With DFT-r2SCAN, we obtain for rhombohedral FrRhF₆(112̄0) (R3̄) (12.0 Å thin film) a computed energy gap of 0.24 eV.
With DFT-HSE06, we obtain for orthorhombic HfMoN₂(100) (Pnma) (13.6 Å thin film) a computed energy gap of 0.00 eV.